Calculated properties

Task: estimate the DLPNO-CCSD(T)/CBS//B3LYP-D4 plus ωB97M-V/SMD solvation result for the reaction H2O + GeCl(OH)3 → HCl + Ge(OH)4 in aqueous solution (1 M undissociated species in pure water, implicit solvent only) (remark: checked against only a few measurements).
Answer: Gibbs free energy of reaction at 25 °C 25.0 kJ/mol

Task: estimate the r2SCAN-D4/SMD//B3LYP-D4 result for the reaction H2O + SiH(OH)(PH2)(SiH3) → Si(OH)2(PH2)(SiH3) + H2 in aqueous solution (1 M undissociated species in pure water, implicit solvent only) (remark: checked against only a few measurements).
Answer: Gibbs free energy of reaction at 25 °C -83.9 kJ/mol

Task: estimate the DLPNO-CCSD(T)/CBS//B3LYP-D4 plus ωB97M-V/SMD solvation result for the aqueous reaction CH3C(O)OOH + Si(OH)3(SiH3) → CH3COOH + Si(OH)3(OSiH3) (undissociated molecules at 1 mol/L in pure water, no explicit solvent) (remark: checked against only a few measurements).
Answer: Gibbs free energy of reaction at 25 °C -558.4 kJ/mol

Task: estimate the LC-ωPBE-D3(BJ)/SMD//B3LYP-D4 result for the reaction SiF2(OH)(CH3) + H2O → CH4 + SiF2(OH)2 in aqueous solution (1 M undissociated species in pure water, implicit solvent only) (remark: checked against only a few measurements).
Answer: Gibbs free energy of reaction at 25 °C -83.0 kJ/mol

Task: estimate the DLPNO-CCSD(T)/CBS//B3LYP-D4 plus ωB97M-V/SMD solvation result for the reaction HF + SiH2F(GeH3) → SiHF2(GeH3) + H2 in aqueous solution (1 M undissociated species in pure water, implicit solvent only) (remark: checked against only a few measurements; the continuum hydrates HF too weakly).
Answer: Gibbs free energy of reaction at 25 °C -109.0 kJ/mol

Q: What does LC-ωPBE-D3(BJ)/SMD//B3LYP-D4 give for the aqueous reaction H4F2O3Si3 (SMILES F[Si]1(F)O[SiH2]O[SiH2]O1) + H2O → SiF2(OH)(OSiH2OSiH2OH) (1 M undissociated species in pure water, implicit solvent only) (remark: checked against only a few measurements)?
A: The Gibbs free energy of reaction at 25 °C is 4.6 kJ/mol.

Q: What does DLPNO-CCSD(T)/CBS//B3LYP-D4 plus ωB97M-V/SMD solvation give for the aqueous reaction CH3COOH + Ga(OH)2(NHGa(OH)2(H2O))(H2O) → Ga(OH)2(OC(O)(CH3))(H2O) + Ga(OH)2(NH2)(H2O) (1 M undissociated species in pure water, implicit solvent only) (remark: checked against only a few measurements)?
A: The Gibbs free energy of reaction at 25 °C is -26.8 kJ/mol.

Q: What does ωB97M-V/SMD//B3LYP-D4 give for the transformation of Si(OH)3(OAl(OH)2(H2O)) into Si(OH)4 and AlCl(OH)2(H2O) by reaction with HCl under aqueous conditions (1 M undissociated species in pure water, implicit solvent only) (remark: checked against only a few measurements)?
A: The Gibbs free energy of reaction at 25 °C is -21.6 kJ/mol and the ΔrE (electronic) is -13.1 kJ/mol.